Computed values

1. MoRuPdO6 in Pc, no. 7: r2SCAN density 6.43 g/cm³, energy above competing phases 67 meV/atom, cohesive energy 5.06 eV/atom, states at Fermi level 0.19 per eV per atom
2. Mn2TiC in I4/mmm, no. 139: r2SCAN density 5.88 g/cm³, energy above competing phases 98 meV/atom, cohesive energy 5.08 eV/atom, states at Fermi level 0.74 per eV per atom
3. Y2CaBa2C3 in P2_1/m, no. 11: r2SCAN density 3.56 g/cm³, energy above competing phases 67 meV/atom, cohesive energy 4.88 eV/atom, states at Fermi level 0.44 per eV per atom
4. CaNaSb in P4/nmm, no. 129: r2SCAN density 3.49 g/cm³, energy above competing phases 14 meV/atom, cohesive energy 2.85 eV/atom
5. MgGeBi2 in P2/m, no. 10: r2SCAN+rVV10 density 7.57 g/cm³, energy above competing phases 154 meV/atom, cohesive energy 2.72 eV/atom, states at Fermi level 0.17 per eV per atom
6. GaBi2AgO5 in P4/nmm, no. 129: r2SCAN+rVV10 density 8.55 g/cm³, energy above competing phases 204 meV/atom, cohesive energy 4.03 eV/atom
7. Co2InAlO6 in C2: r2SCAN+U density 5.68 g/cm³, energy above competing phases 68 meV/atom
8. IrCo4Y in P-6m2, no. 187: r2SCAN density 9.76 g/cm³, energy above competing phases 125 meV/atom, cohesive energy 5.19 eV/atom, states at Fermi level 1.07 per eV per atom
9. Nb3CaO8 in Cm, no. 8: r2SCAN density 4.30 g/cm³, energy above competing phases 96 meV/atom, cohesive energy 6.60 eV/atom, states at Fermi level 0.09 per eV per atom
10. Ba2PF in Cmcm, no. 63: r2SCAN density 4.48 g/cm³, energy above competing phases 23 meV/atom, cohesive energy 4.41 eV/atom
11. Mn4Co4Si7PN16 in P-4, no. 81: r2SCAN density 4.60 g/cm³, energy above competing phases 50 meV/atom, cohesive energy 5.32 eV/atom, states at Fermi level 0.26 per eV per atom
12. Nb7Ge3 in P2_1/m, no. 11: r2SCAN density 8.37 g/cm³, energy above competing phases 5 meV/atom, cohesive energy 6.12 eV/atom, states at Fermi level 0.46 per eV per atom
13. Nb2TaO8 in P-1, no. 2: r2SCAN density 5.58 g/cm³, energy above competing phases 39 meV/atom, cohesive energy 6.74 eV/atom
14. BiY3O6 in R-3m, no. 166: r2SCAN+rVV10 density 6.04 g/cm³, energy above competing phases 171 meV/atom, cohesive energy 6.38 eV/atom
15. Al2ZnSe4 in I4_1/a, no. 88: r2SCAN density 3.61 g/cm³, energy above competing phases 55 meV/atom, cohesive energy 3.62 eV/atom [lab value: Al2ZnSe4 (I-4): density = 4.37 g/cm³ (direct experimental density, not x-ray)]
16. SrRu2SiBi2 in P21/m: r2SCAN density 8.58 g/cm³, energy above competing phases 83 meV/atom, cohesive energy 4.43 eV/atom, states at Fermi level 0.55 per eV per atom
17. Li3La3As4 in I-43d: r2SCAN density 5.63 g/cm³, energy above competing phases 274 meV/atom, cohesive energy 3.97 eV/atom
18. SnCaP2 in I-42d, no. 122: r2SCAN+rVV10 density 3.49 g/cm³, energy above competing phases 143 meV/atom, cohesive energy 3.80 eV/atom
19. AlTaFe2 in P3m1, no. 156: r2SCAN density 9.86 g/cm³, energy above competing phases 57 meV/atom, cohesive energy 5.45 eV/atom, states at Fermi level 0.54 per eV per atom
20. AgBiHg4S3 in P-43m: r2SCAN+rVV10 density 8.14 g/cm³, energy above competing phases 320 meV/atom, cohesive energy 1.88 eV/atom, states at Fermi level 0.15 per eV per atom
21. PdRh3Fe8 in I4/mmm, no. 139: r2SCAN density 9.21 g/cm³, energy above competing phases 32 meV/atom, cohesive energy 4.96 eV/atom, states at Fermi level 0.56 per eV per atom
22. RuSiO6 in P-42_1m, no. 113: r2SCAN+rVV10 density 3.74 g/cm³, energy above competing phases 157 meV/atom, cohesive energy 5.05 eV/atom
23. BaGe2NbN5 in P2_12_12_1, no. 19: r2SCAN density 5.36 g/cm³, energy above competing phases 98 meV/atom, cohesive energy 5.08 eV/atom
24. Fe10Zn6S21 in P1, no. 1: r2SCAN density 3.45 g/cm³, energy above competing phases 58 meV/atom, cohesive energy 3.80 eV/atom
25. Fe3La2CaC6 in Amm2, no. 38: r2SCAN density 5.55 g/cm³, energy above competing phases 69 meV/atom, cohesive energy 5.96 eV/atom, states at Fermi level 0.07 per eV per atom
26. Sn2AlCuO6 in C2/m, no. 12: r2SCAN+rVV10 density 6.01 g/cm³, energy above competing phases 183 meV/atom, cohesive energy 5.11 eV/atom
27. AlMn3MoAs4 in P3m1, no. 156: r2SCAN+rVV10 density 5.79 g/cm³, energy above competing phases 151 meV/atom, cohesive energy 3.90 eV/atom, states at Fermi level 0.34 per eV per atom
28. WY2BaTe6 in P-3m1, no. 164: r2SCAN density 6.40 g/cm³, energy above competing phases 348 meV/atom, cohesive energy 4.17 eV/atom, states at Fermi level 0.18 per eV per atom
29. SnCoO4 in Pbcn, no. 60: r2SCAN+U density 6.50 g/cm³, energy above competing phases 105 meV/atom
30. ScVMoO7 in P21/c: r2SCAN+rVV10 density 3.38 g/cm³, energy above competing phases 39 meV/atom, cohesive energy 6.22 eV/atom
31. Fe3BiO6 in Pc, no. 7: r2SCAN+U+rVV10 density 7.08 g/cm³, energy above competing phases 29 meV/atom
32. NbBiSbSe6 in P2_1/m, no. 11: r2SCAN+rVV10 density 5.77 g/cm³, energy above competing phases 116 meV/atom, cohesive energy 3.59 eV/atom